NaF₂ in C2/m, #12 by PBEsol -> ε_s 12.8
HfZrO4 in Pmn21 by DD-r2SCANH -> calculated E_g^dir 5.174 eV
CaMgS₂ in R3̄m, #166 by RPA@r2SCAN (remark: doubtful: it includes the strain energy of another functional's geometry) -> E_form -2.15 eV/atom
MgZn₂In₂Se₆ in P1, #1 by GLLB-SC -> calculated E_g 2.15 eV